| Formula | Symmetry | Method | Result |
|---|---|---|---|
| TlHgVCl4 | P21/m, monoclinic | r²SCAN+U+rVV10 | mean energy of the filled vanadium 3d states measured from the valence band edge -2.41 eV; electron occupation of the 3p subshell per chlorine atom 5.4; mean energy of the filled chlorine 3p states measured from the valence band edge -3.17 eV |
| CsAu(IO3)4 | C2, monoclinic | r2SCAN meta-GGA | elastic stiffness C11 42.8 GPa; elastic stiffness C12 8.9 GPa; elastic stiffness C13 9.4 GPa; elastic stiffness C22 23.0 GPa; elastic stiffness C23 14.3 GPa; elastic stiffness C33 46.4 GPa |
| Y3Ti4O12 | Pnma, orthorhombic | HSE06 hybrid DFT | theoretical band gap 1.56 eV |
| Sc6TeO12 | R-3, rhombohedral | r²SCAN shifted to the HSE06 gap | photon energy at which the direct absorption coefficient reaches 1 μm⁻¹ 5.42 eV; theoretical E_onset − Eg 0.01 eV; photon energy at which the direct absorption coefficient reaches 10 μm⁻¹ 6.28 eV; direct contribution to the absorption coefficient at 589 nm 0.00 per μm; theoretical maximum power conversion efficiency of a 0.5 μm thick solar cell from direct absorption 0.0 % |
| BaLaFe2O6 | Fm-3m, cubic | HSE06 hybrid DFT | largest absolute integrated magnetization in any Fe atomic sphere 3.78 μB; largest absolute integrated magnetization in any O atomic sphere 0.12 μB |
| Fe3Co | Cmcm, orthorhombic | r2SCAN meta-GGA | rigidity modulus 103 GPa; E-modulus 264 GPa; Poisson's ratio (μ) 0.28; crystal density 8.21 g/cc; bulk modulus B 200 GPa; universal elastic anisotropy index 0.44 |
| Sr2YMoO6 | P21/c, monoclinic | r²SCAN+U | bulk modulus B0 144 GPa |
| K2Co3AcF12 | R-3, rhombohedral | r²SCAN+U | NN Co–F separation 1.95 Å; NN Ac–F separation 2.56 Å; NN K–F separation 2.57 Å |